{"formula": "Hf4GePN2", "sg": "P-6m2, no. 187", "xc": "DFT-r2SCAN", "average Bader charge of Hf [e]": 1.73, "average Bader charge of Ge [e]": -1.27, "average Bader charge of P [e]": -1.65, "average Bader charge of N [e]": -2.01}
{"formula": "CsNa2Sn2Cl7", "sg": "Imm2, no. 44", "xc": "r2SCAN+rVV10", "cell volume per atom [A^3/atom]": 28.8}
{"formula": "ScFe2B2C", "sg": "I4/mmm, no. 139", "xc": "DFT-r2SCAN", "fractional change in magnetic moment per fractional change in volume": 1.44, "bulk modulus −V(∂P/∂V) [GPa]": 177}
{"formula": "KRhPu2S4", "sg": "Cmcm, no. 63", "xc": "DFT-r2SCAN", "zz component of the K electric-field-gradient tensor in its principal axis system [×10²¹ V/m²]": -0.71, "EFG asymmetry parameter η at the K site": 0.01, "K quadrupolar coupling magnitude [MHz]": 1.03, "highest-frequency K NQR line [MHz]": 0.517, "zz component of the Rh electric-field-gradient tensor in its principal axis system [×10²¹ V/m²]": -7.27, "EFG asymmetry parameter η at the Rh site": 0.85}
{"formula": "La2I5", "sg": "P21/m", "xc": "r2SCAN+rVV10", "elastic stiffness C11 [GPa]": 24.4, "elastic stiffness C12 [GPa]": 14.2, "elastic stiffness C13 [GPa]": 13.6, "elastic stiffness C22 [GPa]": 43.6, "elastic stiffness C23 [GPa]": 16.8, "elastic stiffness C33 [GPa]": 38.2}
{"formula": "ordered Cd0.25Zn0.75Al2S4", "sg": "R3m, no. 160", "xc": "DFT-r2SCAN", "cell volume per atom [A^3/atom]": 18.3}
{"formula": "Cs2LiRuH6", "sg": "P-3m1, no. 164", "xc": "DFT-r2SCAN", "conduction-band density-of-states effective mass [m0]": 4.5, "CB effective density of states at room temperature [cm^-3]": 2.4e+20, "energy of the next same-spin conduction band above the lowest conduction band [eV]": 2.12, "separation between the spin-up and spin-down conduction band minima [eV]": 1.97, "hole effective mass m_p* [m0]": 16, "m_dh* [m0]": 8.5}
{"formula": "Cs6VP4", "sg": "P63mc, no. 186", "xc": "r2SCAN+rVV10", "cell volume per atom [A^3/atom]": 38.3}
{"formula": "Ca2AgAtO6", "sg": "R3, no. 146", "xc": "DFT-r2SCAN", "computed E_g^SOC [eV]": 0.00}
{"formula": "WO3", "sg": "Pbcm, no. 57", "xc": "GW (G₀W₀@r2SCAN)", "computed E_g (direct) [eV]": 2.84, "quasiparticle weight at the valence band maximum": 0.73, "renormalisation factor Z at the conduction-band minimum": 0.79, "computed E_g^SOC [eV]": 2.73, "computed lowest direct bandgap including spin-orbit interaction [eV]": 2.75, "experimental value": "WO3 (P21/c): smallest direct gap = 3.5 eV (direct optical gap, photoelectrochemical), band gap = 2.7 eV (indirect)"}
{"formula": "Rb2BiPaO6", "sg": "Fm-3m, no. 225", "xc": "DFT-r2SCAN", "energy above hull (E_hull) [meV per atom]": 0.0, "crystal binding energy relative to isolated atoms [eV per atom]": 5.05, "ρ_calc [g/cm³]": 7.41, "ΔH_f (incl. SOC) [eV per atom]": -2.295}
{"formula": "SrAu2Te2", "sg": "I41/amd, no. 141", "xc": "DFT-HSE06", "computed band gap E_g [eV]": 1.92}